DFT results

According to r2SCAN shifted to the HSE06 gap, GaLaF6 (R-3m, No. 166) has a direct optical absorption onset E_onset at 1 μm⁻¹ of 9.00 eV, a calculated absorption onset relative to the band gap of 0.35 eV, a direct optical absorption onset E_onset at 10 μm⁻¹ of 9.42 eV, a direct optical absorption coefficient α at λ = 589 nm of 0.00 per μm and an ideal PCE at 0.5 μm absorber thickness (direct transitions only) of 0.0 %. At the r2SCAN+rVV10 level, UOBr3 (C2/m) shows a VB1–VB2 splitting in the spin channel of the VBM of 0.56 eV.